Computed values

Calculations on Be₄AlAsSe₄ (I-4) with r²SCAN yield an E_f of -0.78 eV/atom. Calculations on Fe₅AlS₈ (P3m1) with r²SCAN yield a minimum plasma frequency over all directions of 0.06 eV, an ωp (maximum over directions) of 1.45 eV, a plasma frequency for light polarized along a of 1.45 eV, a plasma frequency for light polarized along b of 1.45 eV, a ħω_p,c of 0.06 eV and a √⟨v_F²⟩ of 1.31 10⁵ m/s. Calculations on KLaP2Se6 (P21/c) with r2SCAN+rVV10 yield a density ρ of 4.38 g cm⁻³, an energy relative to the most stable decomposition products of -44 meV atom⁻¹ and an atomisation energy per atom of 3.86 eV/atom. Calculations on Ag₅Mn₄Ga₅CrTe₁₅ (Cm) with HSE06 yield an E_f of -0.46 eV/atom. With PBEsol, we obtain for ScTiV₂ (Fm-3m) a G of 29 GPa and a modulus of elasticity in tension of 79 GPa. With r²SCAN, we obtain for NiFeO3 (R-3) a site magnetic moment (max.) of 3.22 μ_B, a magnetic polarization J of 0.49 T, an absolute DOS spin polarization at EF of 100 % and a magnetic energy difference ΔE = E_other − EFM (lowest-energy other order) of -178 meV per magnetic atom. Calculations on the (001) surface of KPtSi2P (I4mm) with PBEsol yield a surface formation energy of 0.60 J/m². Calculations on Sr₇LaTa₆V₂O₂₄(01-15) surface (R3) with r²SCAN yield a surface formation energy of 1.36 J/m².